First-principles data

Compound	Symmetry	Theory	Result
TiW2	P63/mmc	SevenNet-0 (machine-learned potential)	shear modulus (Hill average) 40.68 GPa; Young's modulus (Hill average) 113.9 GPa; elastic constant C11 250.0 GPa; elastic constant C12 157.1 GPa; elastic constant C13 157.7 GPa; elastic constant C33 261.6 GPa
ordered In2S0.5Te2.5	C2/m, No. 12	MACE-MPA-0 (machine-learned potential)	shear modulus (Hill average) 8.70 GPa; Young's modulus (Hill average) 22.31 GPa; Poisson's ratio (Hill average) 0.282; longitudinal speed of sound in a polycrystal 2.209 km/s; transverse speed of sound in a polycrystal 1.217 km/s; elastic Debye temperature 127.3 K
yavapaiite-type SrGeP2O8	C2/m, No. 12	DFT-PBEsol	shear modulus (Hill average) 55.97 GPa; Young's modulus (Hill average) 136.8 GPa; Poisson's ratio (Hill average) 0.222; longitudinal speed of sound in a polycrystal 6.286 km/s; transverse speed of sound in a polycrystal 3.757 km/s
Al1 C2 V1 W2	P63/mmc, No. 194	PET-OMat-S (machine-learned potential)	shear modulus (Hill average) 122.8 GPa; Young's modulus (Hill average) 315.1 GPa; elastic constant C11 409.6 GPa; elastic constant C12 152.8 GPa; elastic constant C13 170.6 GPa; elastic constant C33 369.9 GPa
Hf1 Rh5	Cmmm, No. 65	MACE-MPA-0 (machine-learned potential)	shear modulus (Hill average) 110.7 GPa; Young's modulus (Hill average) 285.4 GPa; Poisson's ratio (Hill average) 0.289; longitudinal speed of sound in a polycrystal 5.392 km/s; transverse speed of sound in a polycrystal 2.936 km/s; elastic Debye temperature 395.9 K
Ga1 Mn1 Ni6	P-6m2, No. 187	PET-OMat-S (machine-learned potential)	shear modulus (Hill average) 69.21 GPa; Young's modulus (Hill average) 182.1 GPa; elastic constant C11 268.6 GPa; elastic constant C12 129.3 GPa; elastic constant C13 93.72 GPa; elastic constant C33 306.7 GPa
C1 Ge2 Si2	Imm2, No. 44	PET-OMat-S (machine-learned potential)	shear modulus (Hill average) 61.32 GPa; Young's modulus (Hill average) 152.3 GPa; Poisson's ratio (Hill average) 0.242; Vickers hardness (empirical estimate) 9.259 GPa; longitudinal speed of sound in a polycrystal 6.633 km/s; transverse speed of sound in a polycrystal 3.869 km/s
Fe2 Mn5 Ni3	P4/mmm, No. 123	PET-OMat-S (machine-learned potential)	shear modulus (Hill average) 61.41 GPa; Young's modulus (Hill average) 157.8 GPa; elastic constant C11 162.5 GPa; elastic constant C12 110.7 GPa; elastic constant C13 95.13 GPa; elastic constant C33 172.6 GPa